First-principles data

Q: What does PBE give for Sn2SiGe3 (Cm)?
A: The shear modulus (Hill average) is 35.05 GPa, the Young's modulus (Hill average) is 86.25 GPa, the Poisson's ratio (Hill average) is 0.230, the Vickers hardness (empirical estimate) is 5.293 GPa, the longitudinal speed of sound in a polycrystal is 4.498 km/s and the transverse speed of sound in a polycrystal is 2.663 km/s.

Q: What does PBEsol give for rhombohedral CdZn₄S₄Se (R3m, rhombohedral)?
A: The mean electron effective mass is 0.14 electron masses.

Task: estimate the PBE result for a substitutional copper impurity at the magnesium site (CuMg) (site 2 of 2) in trigonal MgZn₂O₃ (magnesium zinc oxide) (P3m1, trigonal) (1 out of 6).
Answer: substitution energy 5.00 eV

Q: What does LDA give for the (111) surface of PtS2 (Pa-3) (10.1 Å film)?
A: The ionization potential is 6.12 eV.

Task: estimate the MACE-MPA-0 (machine-learned potential) result for rhombohedral GaAlPSb (R3m, rhombohedral).
Answer: formation energy -0.25 eV per atom

Q: What does PBE give for ScVSi2 (Pmn21)?
A: The lattice constant a is 3.621 Å, the lattice constant b is 6.754 Å and the lattice constant c is 5.053 Å.

Q: What does r2SCAN give for a monoclinic SnSi₅C₂(010) slab (Cm, monoclinic) (thickness t = 8.9 Å)?
A: The work function is 4.87 eV.

Task: estimate the PET-OMat-S (machine-learned potential) result for a substitutional molybdenum impurity at the titanium site (MoTi) (site 1 of 2) in monoclinic HfTiSi₃Ge (Cm, monoclinic) (1 out of 4).
Answer: substitution energy 1.28 eV

Q: What does PBE give for a freestanding sheet of Ge₄I₅Br₃ (remark: doubtful)?
A: The electron affinity is 3.80 eV.

Task: estimate the r2SCAN+D3(BJ) result for a sheet of WSeTe (P-3m1) (1 layer) (remark: doubtful).
Answer: electron affinity 4.01 eV

Task: estimate the r2SCAN result for a freestanding sheet of AlN (aluminum nitride).
Answer: electron affinity 2.09 eV

Q: What does r2SCAN give for a substitutional antimony impurity at the selenium site (SbSe) in monoclinic MnSe₂O₆ (P2₁/c, monoclinic) (doped with 25% antimony) (remark: doubtful)?
A: The calculated widest gap near the Fermi level is 0.926 eV and the calculated gap between filled and empty levels is 0.926 eV.

Q: What does PBEsol give for a neutral H interstitial in TaNbN2 (P-6m2) (36-atom cell)?
A: The density of states within about 0.4 eV of the Fermi level is 0.153 states/eV per atom.

Q: What does EAM (force field) give for tetragonal Co-Ag compound Co₃Ag (I4/mmm, tetragonal)?
A: The bulk modulus is 160 GPa.

Task: estimate the PBEsol result for Sr substituting for Y in YScInN3 (P3m1) (1 in 4) (remark: doubtful).
Answer: net spin moment of the cell 0.171 μB and largest spin moment on one atom 0.014 μB

Q: What does PBEsol give for a substitutional tin impurity at the gallium site (SnGa) (site 2 of 2) in tetragonal Ba-Ga compound BaGa₂ (P4/nmm, tetragonal) (1 out of 16)?
A: The density of states within about 0.4 eV of the Fermi level is 0.323 states/eV per atom.